Calculated properties

Task: estimate the PBEsol+DMFT result for trigonal Mg3Cu3S4Te2 in P3m1, #156 (pressurized to 4 GPa).
Answer: highest long-lived on-site d-electron moment in the paramagnetic (PM) phase 0.031 μ_B, highest instantaneous on-site magnetic moment of the d electrons 0.442 μ_B and quasiparticle mass enhancement 1/Z 1.013

Task: estimate the PBEsol+DMFT result for cubic MgHfPtPd in F-43m, #216.
Answer: highest long-lived on-site d-electron moment in the paramagnetic (PM) phase 0.012 μ_B, highest instantaneous on-site magnetic moment of the d electrons 0.708 μ_B and quasiparticle mass enhancement 1/Z 1.005

Task: estimate the PBEsol+DMFT result for orthorhombic SrIrFeGe2 in F222, #22.
Answer: highest long-lived on-site d-electron moment in the paramagnetic (PM) phase 1.212 μ_B, highest instantaneous on-site magnetic moment of the d electrons 2.064 μ_B and quasiparticle mass enhancement 1/Z 2.173

Task: estimate the PBEsol+DMFT result for trigonal MoV2S4Se2 in P-3m1, #164.
Answer: highest long-lived on-site d-electron moment in the paramagnetic (PM) phase 0.570 μ_B, highest instantaneous on-site magnetic moment of the d electrons 1.903 μ_B and quasiparticle mass enhancement 1/Z 1.484